Computed values

compound	case	functional	remark	result
bare (0001) face of ruthenium	reaction BuNH2 → C4H10N* + H* (by C-H scission; BuNH2 = butylamine), cell footprint 1.01 nm²	RPBE//r²SCAN+rVV10	not checked against measurements	energy change of reaction from isolated reactants to adsorbed products 0.02 eV
H-elimination step cyclo[CH₂CH₂CH₂CH₂CH₂CH₂]* → cyclo[CH₂CH₂CH₂CH₂CH₂CH]* + H* on an Mo(111) slab	-	r²SCAN+rVV10//rev-vdW-DF2	not checked against measurements	ΔrE for separately adsorbed species -0.47 eV